* SrMo2O5(SeO3)2 (space group No. 2): r²SCAN and r²SCAN+rVV10 ε(0) 11.0
* NiRhF6 (space group No. 148), 300 K: r²SCAN+U lattice thermal conductivity (κl) along [100] 9.2 W m⁻¹ K⁻¹, κ_lat (b axis) 9.2 W m⁻¹ K⁻¹, lattice thermal conductivity along the c axis 13 W m⁻¹ K⁻¹
* SrInGaF6 (space group P312): hybrid DFT (HSE06) ε∞ 2.33, refractive index 1.53, birefringence 0.017, reflectance R (hν < Eg) 0.043, αe 12.0 Å³ per formula unit
* La2Mn2O7 (space group No. 227): r²SCAN+U and HSE06 ε∞ 6.73, ionic contribution to the dielectric constant 17.0, refractive index 2.59, birefringence 0.000, reflectance R (hν < Eg) 0.197, αe 21.3 Å³ per formula unit
* TlBr (space group Cmcm), electrons: r²SCAN+SOC (PF/τ)_max (300 K) 7.8 ×10¹⁰ W/(m K² s), (PF/τ)_max (600 K) 23 ×10¹⁰ W/(m K² s), (PF/τ)_max (900 K) 41 ×10¹⁰ W/(m K² s)
* BaSrHf2O6 (space group No. 121), p-type transport: HSE06+SOC S (900 K, doping 1e+18 cm⁻³) 854 uV/K, S (900 K, doping 1e+19 cm⁻³) 656 uV/K, S (900 K, doping 1e+20 cm⁻³) 458 uV/K, S (900 K, doping 1e+21 cm⁻³) 261 uV/K
* ordered Ga0.5Al0.5Te (space group No. 187): r²SCAN+rVV10 square root of the c-axis mean-square displacement (MSD) of Ga at 298 K 0.132 Å, square root of the mean-square displacement (MSD) of Ga along an axis normal to c at 298 K 0.125 Å, square root of the c-axis mean-square displacement (MSD) of Al at 298 K 0.131 Å, square root of the mean-square displacement (MSD) of Al along an axis normal to c at 298 K 0.129 Å, square root of the c-axis mean-square displacement (MSD) of Te at 298 K 0.142 Å, square root of the mean-square displacement (MSD) of Te along an axis normal to c at 298 K 0.115 Å
* silicon ditelluride (space group No. 14), 600 K: r²SCAN+rVV10 wavenumber below which modes carry 50% of the heat in a polycrystal with 100 nm grains 30 cm⁻¹, wavenumber below which modes carry 90% of the heat in a polycrystal with 100 nm grains 115 cm⁻¹
* In2WO6 (space group P42/mnm): DFT (r2SCAN) enthalpy of formation -2.04 eV per atom
* LuMoO4Cl (space group No. 2), 300 K: DFT (r2SCAN) lattice thermal conductivity 2.7 W m⁻¹ K⁻¹, κL (isotopically pure) 2.8 W m⁻¹ K⁻¹, κL at 100 nm grain size 2.1 W m⁻¹ K⁻¹, lattice contribution to the thermal diffusivity 1.4 mm²/s, volumetric specific heat at constant volume 1.95 MJ/(m³ K), heat-capacity-weighted relative anharmonic linewidth (% of phonon frequency) 2.8
* KSnSb (space group P63mc): r²SCAN+rVV10 potassium phonon band centre 103 cm⁻¹, tin phonon band centre 105 cm⁻¹, antimony phonon band centre 106 cm⁻¹
* SrBe2N2 (space group No. 140), 600 K: DFT (r2SCAN) phonon thermal conductivity in the a direction inside one 100 nm grain 9.3 W m⁻¹ K⁻¹, lattice thermal conductivity along the b axis within a single 100 nm grain 9.3 W m⁻¹ K⁻¹, intragranular κ_lat along the c axis (grain size 100 nm) 2.7 W m⁻¹ K⁻¹
* K2Mg(H2P2O7)2·2H2O (space group No. 2), electron transport: HSE06+SOC (PF/τ)_max (300 K) 3.0 ×10¹⁰ W/(m K² s), (PF/τ)_max (600 K) 8.4 ×10¹⁰ W/(m K² s), (PF/τ)_max (900 K) 15 ×10¹⁰ W/(m K² s)
* BaSrMn2O5 (space group No. 123): r²SCAN+U square root of the per-axis mean-square displacement (MSD) of Ba at 298 K 0.074 Å, square root of the per-axis mean-square displacement (MSD) of Sr at 298 K 0.068 Å, square root of the per-axis mean-square displacement (MSD) of Mn at 298 K 0.058 Å, square root of the per-axis mean-square displacement (MSD) of O at 298 K 0.079 Å
* hexagonal Tb(OH)3 (space group P63/m): DFT (r2SCAN) band center of the strongest IR absorption 146 cm⁻¹, intensity of the strongest infrared line 1317 km/mol, total infrared intensity 2975 km/mol, highest polar longitudinal optical phonon frequency 3804 cm⁻¹
* Sr2CdTeO6 (space group No. 14): DFT (r2SCAN) ε(0) 13.7